First-principles data

threefold-coordinated As with a dangling bond (bonded to one Al, one Ga and one In) near the interface of Al2O3 on As-terminated (001) In0.5Ga0.5As, depth 0.8 Å in In0.5Ga0.5As from interface 2, between its lower As-terminated (001) face and Al2O3; HISS (remark: one site in one model; a metastable level in HSE06; the carrier is trapped on other atoms nearby; the same calculation in HSE06 failed its lab check on Si and SiC); transition level above valence band of In0.5Ga0.5As (0/-1) 0.41 eV